Q: What does rev-vdW-DF2 give for SeO2 (P42/mbc)?
A: The median energy of the optical transitions is 6.202 eV.

Q: What does r2SCAN give for NaAlTiSe4 (I-4)?
A: The median energy of the optical transitions is 4.280 eV.

Task: estimate the TASK result for monoclinic TaBiBa<sub>2</sub>O<sub>6</sub> (C2/m) (+0.75% uniaxial strain along [001]).
Answer: median energy of the optical transitions 8.242 eV

Q: What does PBEsol give for orthorhombic Mg<sub>4</sub>SSe<sub>2</sub>Te (Fmm2)?
A: The median energy of the optical transitions is 5.704 eV.

Task: estimate the PBEsol result for orthorhombic HfGeO<sub>4</sub> (hafnium germanate) (Cmmm) (-2.4% biaxial strain in the (100) plane).
Answer: median energy of the optical transitions 9.396 eV, energy relative to the unstrained cell 23.07 meV/atom and mean in-plane stress, positive in tension -14.38 GPa

Task: estimate the r2SCAN+D3(BJ) result for orthorhombic CN<sub>2</sub>OTe<sub>2</sub> (P2<sub>1</sub>2<sub>1</sub>2<sub>1</sub>).
Answer: median energy of the optical transitions 2.029 eV

Task: estimate the LDA result for In2SnF4 (I4/mmm).
Answer: median energy of the optical transitions 3.851 eV, shear modulus (Hill average) 17.50 GPa, Young's modulus (Hill average) 45.75 GPa, elastic constant C11 61.38 GPa and elastic constant C12 40.03 GPa

Q: What does r2SCAN give for rhombohedral Sc<sub>3</sub>LuO<sub>6</sub> (R-3)?
A: The median energy of the optical transitions is 8.453 eV.

Q: What does r2SCAN-L give for tetragonal SiGe (P-4m2) (+0.5% biaxial strain in the (100) plane)?
A: The median energy of the optical transitions is 3.739 eV, the energy relative to the unstrained cell is 0.500 meV/atom and the mean in-plane stress, positive in tension is 1.022 GPa.

Task: estimate the LAK result for tetragonal ZrRb<sub>2</sub>ClBr<sub>5</sub> (I4mm).
Answer: median energy of the optical transitions 8.246 eV

Q: What does r2SCAN give for tetragonal Hf<sub>2</sub>La<sub>2</sub>O<sub>5</sub>Se<sub>2</sub> (I4/mmm)?
A: The median energy of the optical transitions is 6.973 eV.

Q: What does r2SCAN give for tetragonal MoLa<sub>2</sub>O<sub>6</sub> (I-42m) (at 12 GPa)?
A: The median energy of the optical transitions is 8.491 eV.